We ran DFT-r2SCAN on SrCa2MgRh in P4/mmm and found that its Sr 4d partial density of states at the Fermi level per eV per Sr atom is 0.92, its Ca 3d partial density of states at the Fermi level per eV per Ca atom is 0.42 and its Rh 4d partial density of states at the Fermi level per eV per Rh atom is 0.26.

When Ba3Ru2OsO9 in R-3m is calculated with DFT-r2SCAN, the Ba 5d partial density of states at the Fermi level per eV per Ba atom is 0.038, the Ru 4d partial density of states at the Fermi level per eV per Ru atom is 0.55, the Os 5d partial density of states at the Fermi level per eV per Os atom is 0.73 and the O 2p partial density of states at the Fermi level per eV per O atom is 0.099.

When TaCuGe2 in P4/nmm is calculated with DFT-r2SCAN, the Ta 5d partial density of states at the Fermi level per eV per Ta atom is 0.56, the Cu 3d partial density of states at the Fermi level per eV per Cu atom is 0.049, the Ge 4s partial density of states at the Fermi level per eV per Ge atom is 0.030 and the Ge 4p partial density of states at the Fermi level per eV per Ge atom is 0.11.

When La8PtAs3Te4 in R-3m is calculated with r²SCAN+rVV10, the Te 5p partial density of states at the Fermi level per eV per Te atom is 0.050.